Crystal	Symmetry	Case	Method	Remark	Formation energy for E_F in the middle of the band gap [eV]
trigonal Ag2InAlO4	P-3m1	In antisite on the Ag site (In_{Ag}), host decomposition products as atomic reservoirs	r²SCAN with HSE06 band edges	further charges may be stable	3.03
tetragonal SrCuSeF	P4/nmm	interstitial H (H_{i}), at the allowed chemical potentials that minimize its formation energy	r²SCAN with HSE06 band edges	-	2.23
Zn3GaAlSe6	R3	Ga vacancy, in the growth that favours it most	r²SCAN with HSE06 band edges	-	1.70
Ru2Ge3	Pbcn	P on Ge's site, site 8d at 0.07 0.22 0.96, in the growth that favours it most	r²SCAN with HSE06 band edges	-	0.52
hexagonal InAlO3	P63/mmc	substitutional F impurity at the O site (F_{O}), Wyckoff position 4f (1/3, 2/3, 0.09), most favorable growth conditions for the defect	r²SCAN with HSE06 band edges	-	-0.40
rhombohedral ordered ZnTe0.5Se0.5	R3m	substitutional Li impurity at the Zn site (Li_{Zn}), under growth conditions most conducive to the defect, on the 3a site at (0, 0, 0.49)	r²SCAN+rVV10 with HSE06 band edges	-	-0.15
double perovskite Ba2YSbO6	-	vacancy on the Ba sublattice (V_{Ba}), at the allowed chemical potentials that minimize its formation energy	r²SCAN with HSE06 band edges	further charges may be stable	-0.22
cubic Ba2SrSeO6	Fm-3m	Sr antisite on the Ba site (Sr_{Ba}), at the allowed chemical potentials that minimize its formation energy	r²SCAN with HSE06 band edges	further charges may be stable	0.36
anticotunnite Li2O	-	substitutional N impurity at the O site (N_{O}), at the allowed chemical potentials that minimize its formation energy	r²SCAN with HSE06 band edges	-	0.36
tetragonal TbSF	P4/nmm	substitutional Zr impurity at the Tb site (Zr_{Tb}), at the allowed chemical potentials that minimize its formation energy	r²SCAN with HSE06 band edges	further charges may be stable	0.00
trigonal BaGe4O9	P321	vacancy on the O sublattice (V_{O}), at (0.25, 0.51, 0.33), Wyckoff 6g, synthesis conditions most conducive to this defect	r²SCAN with HSE06 band edges	further charges may be stable; The perfect crystal gains by a distortion that a defect or a carrier set off in another calculation, so it is probably unstable at 0 K, and these numbers are for the undistorted form	0.53
orthorhombic Mg3WN4	Pmn21	native Mg interstitial (Mg_{i}), at the allowed chemical potentials that minimize its formation energy	r²SCAN with HSE06 band edges	-	2.59